Ni<sub>6</sub>Pd<sub>2</sub>CoFe<sub>3</sub> (space group #99) (+1% equibiaxial strain in (110)) was studied in HSEsol, where its net moment equals 1.5 μB per atom. Within PBEsol, TiCoIrAg (space group P4222) is found to have a net moment of 0.2 μB per atom.